VNiIrPt (Pmmm, #47); PBEsol+DMFT; largest screened d-shell local moment in the paramagnetic phase 0.404 Bohr magnetons; largest instantaneous d-shell moment m_inst 1.861 Bohr magnetons; QP mass enhancement 1.369
Ga2TaNbO8 (P2, #3); PBEsol+DMFT; largest screened d-shell local moment in the paramagnetic phase 0.050 Bohr magnetons; largest instantaneous d-shell moment m_inst 1.352 Bohr magnetons
Ta2TiB6 (P6/mmm, #191); PBEsol+DMFT; largest screened d-shell local moment in the paramagnetic phase 0.061 Bohr magnetons; largest instantaneous d-shell moment m_inst 1.562 Bohr magnetons; QP mass enhancement 1.039
ordered Hf0.5Zr0.5V5 (C2/m, #12), (001) plane strained biaxially by +1.6%; PBEsol+DMFT; largest screened d-shell local moment in the paramagnetic phase 0.760 Bohr magnetons; largest instantaneous d-shell moment m_inst 2.056 Bohr magnetons; QP mass enhancement 1.443
Pt8NiPd (P4/m), +0.8% biaxial strain in the (001) plane; PBEsol+DMFT; largest screened d-shell local moment in the paramagnetic phase 0.521 Bohr magnetons; largest instantaneous d-shell moment m_inst 1.054 Bohr magnetons; QP mass enhancement 1.212
TiVN (P4/mmm); PBEsol+DMFT; largest screened d-shell local moment in the paramagnetic phase 0.454 Bohr magnetons; largest instantaneous d-shell moment m_inst 1.965 Bohr magnetons; QP mass enhancement 1.446
HfNbP (P-62m); PBEsol+DMFT; largest screened d-shell local moment in the paramagnetic phase 0.218 Bohr magnetons; largest instantaneous d-shell moment m_inst 1.740 Bohr magnetons; QP mass enhancement 1.118
Mn2P (I4/mcm, #140); PBEsol+DMFT; largest screened d-shell local moment in the paramagnetic phase 0.748 Bohr magnetons; largest instantaneous d-shell moment m_inst 2.081 Bohr magnetons; QP mass enhancement 1.880
In2MnSnS4 (I-42m, #121); PBEsol+DMFT; largest screened d-shell local moment in the paramagnetic phase 4.760 Bohr magnetons; largest instantaneous d-shell moment m_inst 4.785 Bohr magnetons
MnNi2CuN (P4/mmm, #123); PBEsol+DMFT (remark: not the ground state); largest screened d-shell local moment in the paramagnetic phase 3.447 Bohr magnetons; largest instantaneous d-shell moment m_inst 3.620 Bohr magnetons
L12 TiCo3, (001) plane strained biaxially by -0.75%; PBEsol+DMFT; largest screened d-shell local moment in the paramagnetic phase 0.379 Bohr magnetons; largest instantaneous d-shell moment m_inst 1.616 Bohr magnetons; QP mass enhancement 1.684
D03 Fe3Si; PBEsol+DMFT; largest screened d-shell local moment in the paramagnetic phase 2.359 Bohr magnetons; largest instantaneous d-shell moment m_inst 2.621 Bohr magnetons
NiAuIn4 (P4/mmm, #123); PBEsol+DMFT; largest screened d-shell local moment in the paramagnetic phase 0.032 Bohr magnetons; largest instantaneous d-shell moment m_inst 0.948 Bohr magnetons; QP mass enhancement 1.074
CaRuO4 (I41/a), +1% biaxial strain in the (001) plane; PBEsol+DMFT; largest screened d-shell local moment in the paramagnetic phase 1.248 Bohr magnetons; largest instantaneous d-shell moment m_inst 1.936 Bohr magnetons
Y3RuAl3Si2 (P-62m, #189); PBEsol+DMFT; largest screened d-shell local moment in the paramagnetic phase 0.067 Bohr magnetons; largest instantaneous d-shell moment m_inst 1.447 Bohr magnetons; QP mass enhancement 1.037
ScMnAu4 (P4/mmm, #123); PBEsol+DMFT; largest screened d-shell local moment in the paramagnetic phase 3.846 Bohr magnetons; largest instantaneous d-shell moment m_inst 3.936 Bohr magnetons